{"compound": "alpha-cristobalite SiO2 (101) surface carrying 4.9 × 10¹⁴ single silanols/cm²", "system": "band of the O-H stretch of weakly hydrogen-bonded OH bonded to Si (the lower in wavenumber of 2 such; one mode per cell) at the reacting site before the step O-H* + Hf(MeCp)2Me(OMe) → O-Hf(MeCp)Me(OMe)* + MeCpH, lateral cell size 1.6 nm²", "method": "DFT-PBEsol", "remark": "such values missed their lab check in r2SCAN+rVV10", "band position (harmonic approximation) [cm^-1]": 3493}